compound	space group	case	method	remark	result
gas-phase dissociative electron attachment e⁻ + InMeF(dmp) → InMeF⁻ + dmp	-	dmp: 3-dimethylaminopropyl	PBE0-D3(BJ)//ωB97X-D3(BJ)	not checked against measurements	thermochemical threshold Eth(0 K) 1.37 eV
amorphous In-Ga oxide (In:Ga = 2:1)	-	Ga atom (neighbours O at 1.81, 1.83, 1.85 and 1.88 Å; nearest metal In at 3.20 Å; 3.94 Å from the defect) at an O vacancy (charge +2; the missing O was bonded to 3 In and 1 Ga; nearest metals Ga at 2.1 Å, In at 2.4 Å, In at 2.6 Å, Ga at 3.2 Å and In at 3.3 Å)	HSE06 ΔSCF on r²SCAN geometries	not checked against measurements; a learned potential made the glass; without the cell's charged background, about 0.2 eV higher per unit of positive charge	gallium 2p core-level binding energy minus its mean value in the film without defects -0.16 eV
CCHCHCHC* → CCHCCHC* + H* on Ni(111)	-	-	r²SCAN+rVV10//rev-vdW-DF2	not checked against measurements	reaction energy at infinite separation of the adsorbed species 0.57 eV
glassy Ga2O3	-	Ga atom (neighbours O at 1.81, 1.85, 1.88 and 1.89 Å; nearest metal Ga at 3.00 Å; 2.45 Å from the defect) at an O vacancy (charge +2; the missing O was bonded to 2 Ga; nearest metals Ga at 2.4 Å, Ga at 2.7 Å, Ga at 3.0 Å, Ga at 3.3 Å and Ga at 3.5 Å)	HSE06 on r²SCAN geometries	such values missed their lab check; a learned potential made the glass	⁷¹Ga C_Q -21.6 MHz; quadrupolar asymmetry 0.45
gaseous B(CO)	-	name: carbonylboron	ωB97X-D3(BJ)	-	harmonic vibrational frequency of mode 1 of 4 (ascending order) 500 cm⁻¹; harmonic vibrational frequency of mode 2 of 4 (ascending order) 502 cm⁻¹; harmonic vibrational frequency of mode 3 of 4 (ascending order) 1159 cm⁻¹; harmonic vibrational frequency of mode 4 of 4 (ascending order) 2082 cm⁻¹
copper	Fm-3m, cubic	vacancy	LAK + defect scattering theory	-	residual resistivity increase per at.% of defects, dilute limit 1.74 μΩ cm per at.%
YAu2Si2	I4/mmm	(001) top surface, current in that plane and perpendicular to [100], single crystal with fully diffuse surfaces	r²SCAN + a Boltzmann size-effect model	not checked against measurements; its bulk resistivity comes from a calculation that missed its lab check	ρ(295 K) of a square wire, w = h = 5 nm 53.0 μΩ cm; ρ(295 K) of a square wire, w = h = 10 nm 35.3 μΩ cm; ρ(295 K) of a square wire, w = h = 20 nm 26.5 μΩ cm
gaseous toluene⁺	-	doublet, cation of: toluene	ωB97X-D3(BJ)	-	zero-point energy 3.461 eV
amorphous indium gallium zinc oxide with an atomic ratio of In:Ga:Zn = 3:2:1	-	O atom (bonded to 2 In and 1 Ga; 3.64 Å from the defect) at interstitial H (charge -1; as H on metal; nearest metals In at 1.7 Å, Zn at 2.8 Å, In at 3.1 Å, Ga at 3.2 Å and Ga at 3.2 Å)	LAK on r²SCAN geometries	such values missed their lab check; a learned potential made the glass; usually not the lowest form at this charge	nuclear quadrupole coupling constant C_Q of ¹⁷O 5.23 MHz
amorphous Si3N4 with 4.3 NH2 and 4.3 NH per nm²	-	reaction [C6H4N3]* + Hf(NMe2)4 → NMe2* + [C6H4N3]Hf(NMe2)3 (Hf(NMe2)4 = tetrakis(dimethylamido)hafnium) at a full inhibitor layer of benzotriazole (bound by benzotriazole + NH2* → C6H4N3* + NH3; 3.4 per nm²), less one molecule per cell,, 1.16 nm² cell, gas at 10 Pa	transition-state theory on optB88-vdW//r²SCAN+rVV10	not checked against measurements; from a constrained structure, not a true saddle; its edge-sharing tetrahedra may be unusually reactive; one patch of a glass that a learned potential made; the slab has a lower form; the top may be a constrained point on the way into the layer; with estimated vibrations	log10 of the net rate per site in s⁻¹ at 150 °C, for this reaction in the absence of competing ones -13.9; log10 of the net rate per site in s⁻¹ at 250 °C, for this reaction in the absence of competing ones -12.3; log10 of the net rate per site in s⁻¹ at 350 °C, for this reaction in the absence of competing ones -11.4
3C-silicon carbide	F-43m, cubic	tungsten-on-carbon substitution, charge state +4, off-site W (interstitial–vacancy-like), free-carrier scattering neglected, defect concentration 1×10²⁰ cm⁻³	r²SCAN + T-matrix and Boltzmann transport	this method missed its lab check on dopants that give free carriers; the defect's scattering is probably a little low; may not be converged in the phonon mesh	relative reduction in κph (300 K) 79 %; thermal resistivity increment ΔW (300 K) 7.6 m K/kW
rock-salt titanium mononitride	Fm-3m, cubic	cadmium-on-titanium substitution	DFT-r2SCAN	not checked against measurements	relaxation volume 6.9 Å³; slope of the defect formation energy versus biaxial strain in the (001) plane (tensile positive) -200 meV/%; strain derivative of the defect formation energy under uniaxial tension along [100] -82 meV/%
reaction Ir(EtCp)(chd)(g) + 9/2 CH3CH(CH3)OH(g) → Ir(s) + 9/2 CH3C(CH3)O(g) + 13/2 C2H4(g)	-	chd: 1,3-cyclohexadiene	rev-vdW-DF2	this method missed its lab check, putting depositions too far uphill	ΔE_elec of reaction 4.42 eV; ΔrG at 200 °C, pi = 1 bar for every gas -1.15 eV; ΔrG at 300 °C, pi = 1 bar for every gas -2.16 eV; ΔrG at 400 °C, pi = 1 bar for every gas -3.17 eV
a-SiO2 slab with 4.1 surface OH per nm²	-	reaction [C4H9O3P]H* + HfCl4 → [C4H9O3P]HfCl3* + HCl at a full inhibitor layer of butylphosphonic acid (bound by BuPO3H2 + OH* → PC4H10O3* + H2O; 3.4 per nm²), 1.45 nm² surface unit cell, gas-phase pressure of 10 Pa	transition-state theory on r²SCAN+rVV10	not checked against measurements; a chelated product may be lower; one patch of a glass that a learned potential made; the separated products may be too high; the slab has a lower form; with estimated vibrations	kB T² d ln k_des/dT for the gaseous product at 250 °C 0.43 eV; log10 of the attempt frequency for desorption of the volatile product in s⁻¹ at 250 °C 15.3; log10 of the rate coefficient for desorption of the gaseous product in s⁻¹ at 250 °C 11.2
decomposition of Si2Cl6* to SiCl2SiCl3* + Cl* over silicon-terminated tetragonal MoSi2(112) with preadsorbed oxygen (9.7 atoms/nm²)	-	surface cell area 1.24 nm²	harmonic transition-state theory on optB88-vdW//rev-vdW-DF2	the same calculation in rev-vdW-DF2 missed its lab check on clean surfaces' barriers; the surface itself rearranges; the layer rearranges into a lower form than its reference; the layer has a lower arrangement that the search missed; counts from the reactant's rearranged layer; the search may have missed a lower arrangement of the layer; may include a further rebuilding of the surface; the barrier may be too low, as DFT didn't follow the whole path	log10 of the forward rate constant in s⁻¹ at 200 °C 2.7; log10 of the forward rate constant in s⁻¹ at 300 °C 4.5; log10 of the forward rate constant in s⁻¹ at 400 °C 5.8; 300 °C reverse rate constant per site at unit coverages, log10(k/s⁻¹) -6.3
gas-phase reaction MoO2Br2 + Si(OSiH3)3 → MoO2Br + SiBr(OSiH3)3	-	second reactant: a molecular model of an E′ centre, which is a threefold Si with an unpaired electron; surface modeled: silica	ωB97M-V//ωB97X-D3(BJ)	not checked against measurements; part of the path wasn't followed, so the barrier may be higher	transition-state enthalpy at 298 K (relative to the separated reactants, doublet path) -10.9 kJ/mol
Se-substitutional S in freestanding ML 2H-WSe2	-	-	rev-vdW-DF2	-	thermodynamically stable charge state with the Fermi level at mid-gap 0.00 e
amorphous HfO2 with 6.7 OH per nm²	-	dichlorobis(cyclopentadienyl)hafnium adsorbed on a full inhibitor layer of bis(dimethylamino)dimethylsilane (bound by SiMe2(NMe2)2 + H* → SiC4H12N* + C2H7N; 1.7 per nm²), less one molecule per cell,, 1.19 nm² cell, gas at 10 Pa	transition-state theory on r²SCAN+rVV10	not checked against measurements; one patch of a glass that a learned potential made; with estimated vibrations	log10 θ_mol,eq (fractional, non-reactive) at 250 °C -2.0
glassy InGaZnO4	-	Zn atom (with a share of the trapped electrons; neighbours O at 1.97, 2.01 and 2.14 Å; nearest metal Ga at 2.49 Å; 1.62 Å from the defect) at an O vacancy holding one H (charge -1; as H on metal; the missing O was bonded to 2 Ga and 1 Zn; nearest metals Ga at 1.6 Å, Zn at 1.6 Å, Ga at 1.9 Å, Zn at 3.6 Å and Ga at 3.8 Å)	HSE06 ΔSCF on r²SCAN geometries	not checked against measurements; a learned potential made the glass; metals trap two of the electrons, and in HSE06 such forms are almost never as stable as charge +1; includes a lasting rearrangement of the glass; without the cell's charged background, about 0.2 eV higher per unit of positive charge	zinc 2p core-level binding energy minus its mean value in the film without defects -0.01 eV
Si-terminated MnP-type PtSi(001) with a flat, clean surface	-	cut with its top layer 0.66 Å above the next (Pt) layer, primitive surface cell	PBEsol + Boltzmann transport	the same calculation in r2SCAN missed its lab check on pure metals	1 - p (0 for a specular surface) 0.086; surface-scattering contribution to the resistivity–thickness product per surface, thick-film limit, averaged over current directions 2.18 μΩ cm nm; resistivity size-effect coefficient per surface, Δρ × t, thick-film limit, transport along [010] 4.01 μΩ cm nm; resistivity size-effect coefficient per surface, Δρ × t, thick-film limit, transport along [100] 0.37 μΩ cm nm; non-specularity 1 − p of electron scattering, unrelaxed geometry (0 if specular) 0.095; (ρ_film − ρ0)·t/2 for a thick film with two identical, totally diffuse surfaces 25.35 μΩ cm nm
uncovered (0001) face of ruthenium	-	F atom (in F3S; bonded to S; F-S 1.63 Å; one of 2 alike) of reacted SF4 (split into F3S (on Ru) and F (on Ru)), coverage = 0.99/nm2	RPBE ΔSCF on r²SCAN+rVV10 geometries	its lab check passed, but had no case like this; other products may be lower	fluorine 1s electron binding energy below the Fermi level after calibration against a single experimental peak 684.68 eV
gaseous AlBr3	-	name: aluminium tribromide	CCSD(T)//ωB97X-D3(BJ)	not checked against measurements	electron affinity at the fixed neutral geometry 0.27 eV; adiabatic EA 1.52 eV; VDE (anion) 2.68 eV
dissociation of adsorbed N2H4 into adsorbed NH2NH and H on Br-precovered Mo(110) (6.2 Br atoms per nm²)	-	surface cell area 1.12 nm²	harmonic transition-state theory on optB88-vdW//rev-vdW-DF2	the same calculation in rev-vdW-DF2 missed its lab check on clean surfaces' barriers; any barrier to entering the layer is left out	common logarithm of the reaction probability per surface collision from the gas phase at 300 °C, layer blocking not included 0.0
clean (110) facet of W	-	reaction PhCOOH → C7H5O2* + H* (by O-H scission; PhCOOH = benzoic acid), 1.13 nm² supercell	optB88-vdW//r²SCAN+rVV10	not checked against measurements	energy of the adsorbed products relative to the separated reactants, with surface annealing -4.66 eV
cobalt disilicide (223) surface	-	fluorite-type, no reconstruction, stepped surface with (111) terraces ending in a full Si-Co-Si layer, edge termination ranked most stable by PBEsol at the midpoint of the chemical potential range, minimum coordination number 5 (on Si), 1 extra Si atom per period with respect to the crystal and its terraces	r²SCAN+rVV10 on rescaled PBEsol geometries	not checked against measurements	surface formation energy (chemical potentials midway between the pure elements' limits) 2.2 J/m²
Si(100)-(2×1):H,OH (one OH and one H per dimer, every OH on the same side of the row) after substituting F for 0.8 OH per nm²	-	removal of one surface atom as SiF(g), 1.18 nm² surface cell	RPBE//r²SCAN+rVV10	not checked against measurements; an upper bound	energy required for removal at the least strongly held site found, any ligands being taken from the surface 5.31 eV
the gas-phase dissociative ionization e⁻ + Rh(NH2)(chd) → Rh(NH2)⁺ + chd + 2 e⁻	-	chd: 1,3-cyclohexadiene	PBE0-D3(BJ)//ωB97X-D3(BJ)	not checked against measurements	thermochemical threshold Eth(0 K) 10.37 eV
polar orthorhombic (Pca21) ZrO2 with Sc on 6.25% of the cation sites and Ta on 6.25% of the cation sites	-	stress-free, one quasi-random Zr28Sc2Ta2O64 cell, single domain, axis 1 the long one and 3 along the polarization as counted from fluorite	DFT-r2SCAN	not checked against measurements	piezoelectric strain coefficient d33 -1.8 pm/V; piezoelectric strain coefficient d31 -4.7 pm/V; piezoelectric strain coefficient d32 -2.8 pm/V; piezoelectric strain coefficient d15 -4.2 pm/V; piezoelectric strain coefficient d24 8.6 pm/V; effective d33,f of a film clamped by its substrate, along c -3.95 pm/V
the aqueous equilibrium [Ge(C4H4O6)(OH)3(H2O)]⁻ ⇌ [Ge(C4H3O6)(OH)3]²⁻ + H2O + H⁺	-	ligand, in any protonation state: L-tartrate	LC-ωPBE-D3(BJ)/SMD//B3LYP-D4 with no outer waters and a literature proton hydration energy	the same calculation in ωB97M-V/SMD missed its lab check; the method's mean absolute error on like measurements is 4.1 log units	dissociation constant (pKa, 25 °C) 1.1
Al7Cu2Ca3	R-3m, rhombohedral	after r2SCAN structural relaxation	DFT-HSE06	-	ballistic-limit conductance per cross-sectional area, current crossing the (0001) plane 0.337 ×10¹⁵ S/m²; ballistic-limit conductance per cross-sectional area, current crossing the (10-10) plane 0.515 ×10¹⁵ S/m²; ballistic-limit conductance per cross-sectional area, current crossing the (11-20) plane 0.527 ×10¹⁵ S/m²; ballistic-limit conductance per cross-sectional area, current crossing the (10-11) plane 0.509 ×10¹⁵ S/m²
NiSi	Pnma	off-center H on Si's site	RPBE	not checked against measurements	formation energy above that of the most favorable H site, at the Ni-rich extreme where the formation energy of a native defect falls to zero 0.00 eV; formation energy above that of the most favorable H site, at the Si-rich extreme where the formation energy of a native defect falls to zero 1.44 eV; formation energy above that of the most favorable H site, for chemical potentials at the middle of their allowed range 0.32 eV
gas-phase dissociation AsMe2(SMe)⁺ → AsMe2 + SMe⁺	-	-	ωB97M-V//ωB97X-D3(BJ)	not checked against measurements	ΔE_diss(0 K) 3.85 eV